According to r2SCAN+rVV10, an O dangling bond (back-bonded to two Hf atoms) with added H near the amorphous HfO2/monolayer WS2 interface (z = 1.4 Å into amorphous HfO2, with z = 0 at interface 2) (remark: one site in one model; shallow levels aren't counted; a lower structure may be missing) has a stable charge across the gap of monolayer WS2 of 0.00 e.